Within HSE06, Ni₂Zr₂Ge₃ (#11) is found to have a near-Fermi-level density of states (DOS, window half-width ≈ 0.4 eV) of 0.311 states/eV per atom.
Within MS0, substitutional Pd on the Al site (Pd_Al) in CsCl-type ruthenium monoaluminide (site fraction 1/16) is found to have a near-Fermi-level density of states (DOS, window half-width ≈ 0.4 eV) of 0.750 states/eV per atom.